{"compound": "cyclo[CH(O)CH2CH2CHCHCH2CH2CH]* + O* → cyclo[CCH(O)CH2CH2CHCHCH2CH2]* + OH* on Rh(100)", "method": "harmonic transition-state theory on RPBE//rev-vdW-DF2", "lg(kf/s⁻¹) at 200 °C, site-normalised, unit coverages": 5.0, "lg(kf/s⁻¹) at 300 °C, site-normalised, unit coverages": 6.4, "lg(kf/s⁻¹) at 400 °C, site-normalised, unit coverages": 7.4, "log10(k_rev/s⁻¹) at 300 °C, per site at unit coverages": 0.4}
{"compound": "CH3CH(ads) → CH2CH(ads) + H(ads) on the Ir(100) surface", "method": "harmonic transition-state theory on rev-vdW-DF2", "remark": "this method missed its lab check on barriers", "log10 k_fwd (s⁻¹) at 200 °C": 7.7, "log10 k_fwd (s⁻¹) at 300 °C": 8.6, "log10 k_fwd (s⁻¹) at 400 °C": 9.2, "log10(k_rev/s⁻¹) at 300 °C, per site at unit coverages": 3.0}
{"compound": "the reaction Ru(Me-amd)(CO)2* → Ru(Me-amd)(CO)* + CO* on Ru(0001)", "system": "Me-amd: N,N'-dimethylacetamidinate", "method": "harmonic transition-state theory on rev-vdW-DF2", "remark": "this method missed its lab check on barriers; a ligand is bound by another atom than usual", "log10 k_fwd (s⁻¹) at 200 °C": 7.8, "log10 k_fwd (s⁻¹) at 300 °C": 8.8, "log10 k_fwd (s⁻¹) at 400 °C": 9.5}
{"compound": "surface reaction CH3CH2I_ads → CH3CHI_ads + H_ads on Mo(110) with 3.6 × 10¹⁴ cm⁻² of preadsorbed PF3", "system": "cell cross-section 1.12 nm^2", "method": "harmonic transition-state theory on rev-vdW-DF2", "remark": "this method missed its lab check on clean surfaces' barriers; the path may rise further; only an estimate, as no saddle converged; further bonds break past the saddle", "log10 k_fwd (s⁻¹) at 200 °C": -3.0, "log10 k_fwd (s⁻¹) at 300 °C": 0.0, "log10 k_fwd (s⁻¹) at 400 °C": 2.2}
{"compound": "reaction Si2Cl6* → 2 SiCl3* on Si-terminated tetragonal MoSi2(112) precovered with 3.0 (Cp) per nm²", "system": "cell cross-section 1.65 nm^2", "method": "harmonic transition-state theory on RPBE//rev-vdW-DF2", "remark": "the surface itself rearranges; the layer rearranges into a higher form than its reference, and a lower one may exist; the search may have missed a lower arrangement of the layer; DFT didn't follow the whole path; may be too fast, as any rise to the separated fragments isn't counted; further bonds break past the saddle; the reactant is unbound in this method, so this means little", "log10 k_fwd (s⁻¹) at 200 °C": -26.0, "log10 k_fwd (s⁻¹) at 300 °C": -19.4, "log10 k_fwd (s⁻¹) at 400 °C": -14.7}